{"formula": "Hf2Pd", "sg": "I4/mmm", "case": "(100) face, 4.9 Å film", "xc": "GGA-PBEsol", "work function φ [eV]": 3.84}
{"formula": "NbAl", "sg": "P-6m2", "case": "(11-20) face, 10.3 Å film", "xc": "GGA-PBE", "work function φ [eV]": 3.82}
{"formula": "In3NAs2", "sg": "I-4m2", "case": "(100) surface, 8.1 Å film", "xc": "r²SCAN", "work function φ [eV]": 4.81}
{"formula": "MnSe", "case": "(001) film, about 8 Å thick, with Zn for the outermost Mn", "xc": "LDA", "work function φ [eV]": 4.70}
{"formula": "θ-TaN", "case": "(11-20) face, 7.4 Å film", "expt.": "TaN (phase not stated): work function = 4.3 eV (film, approximate, gate metal)", "xc": "r²SCAN", "work function φ [eV]": 4.57}
{"formula": "WSiGe", "sg": "Cmmm", "case": "(010) surface, 4.0 Å film", "xc": "r²SCAN", "work function φ [eV]": 4.52}
{"formula": "Ti3O2", "sg": "R-3c", "case": "(10-11) face, 4.2 Å film", "xc": "r²SCAN", "work function φ [eV]": 2.93}
{"formula": "TiWO4", "sg": "I-4m2", "case": "(100) face, 3.9 Å film", "xc": "r²SCAN", "work function φ [eV]": 3.98}